Within TM, a (001)-cut slab of Ga5 Ir6 Ni1 (~13 Å slab cut parallel to {110} of the cubic parent structure, with In occupying the outermost Ga sites) is found to have a density of states within about 0.2 eV of the Fermi level of 0.466 states/eV per atom, a spin polarisation near the Fermi level of -9.97 % and a largest spin moment on one atom of 0.797 μB.
A (10-10)-oriented surface of F6 Mg1 Zn2 (P-31m) (t_film = 17.7 Å) was studied in DFT-PBEsol, where its calculated smallest direct gap equals 4.503 eV.
A neutral nitrogen interstitial (N_i) in B6 Ca1 W2 (Immm) (27-atom supercell, elemental reference states) was studied in rev-vdW-DF2 (remark: doubtful: it includes the strain energy of another functional's geometry), where its defect formation energy equals 0.99 eV.
A neutral Se vacancy (next to 1 V and 2 W) in a sheet of WMoVSe6 (27-atom cell) was studied in BEEF-vdW, where its net spin moment of the cell equals 3 μB and its largest spin moment on one atom equals 1.179 μB.
Ge1 Ta1 W1 (P-62m) was studied in DFT-r2SCAN, where its lattice constant a equals 7.052 Å, its lattice constant c equals 3.328 Å, its density equals 15.21 g/cm³, its mean distance to the nearest neighbour equals 2.601 Å and its shortest distance between two atoms equals 2.491 Å.
A lead dopant on an indium site (PbIn) (site 2 of 3) in Al1 Ga4 In3 N8 (R3m) (1 in every 9 substituted) was studied in DFT-r2SCAN (remark: doubtful), where its net spin moment of the cell equals 0.440 μB and its largest spin moment on one atom equals 0.131 μB.
LaIrNi2 (R3m) was studied in DFT-PBEsol, where its energy of formation equals -0.32 eV/atom.
Within DFT-r2SCAN, a neutral Zr vacancy (site 1 of 3) in Zr2S3 (R-3) (40-atom cell, Zr-rich) is found to have a defect formation energy of 2.16 eV.
Al1 C2 Hf1 (P4/mmm) was studied in PET-OMat-S (machine-learned potential), where its elastic constant C44 equals 106.2 GPa, its Poisson's ratio (Hill average) equals 0.248, its longitudinal speed of sound in a polycrystal equals 6.583 km/s, its transverse speed of sound in a polycrystal equals 3.811 km/s and its elastic Debye temperature equals 558.6 K.
A (11-20)-oriented surface of Be1 S2 Se2 Zn3 (R3m) (t_film = 5.7 Å) was studied in DFT-HSE06, where its calculated smallest direct gap equals 3.342 eV.
Within PET-OMAD-S (machine-learned potential), a (010)-oriented surface of Ca1 Ga1 Ir2 Y1 (Imm2) (t_film = 8.6 Å) is found to have a surface energy of 1.44 J/m2.
The (100) surface of Sr2IrO3 (Immm) (3.6 Å film) was studied in DFT-HSE06, where its density of states within about 0.2 eV of the Fermi level equals 0.446 states/eV per atom.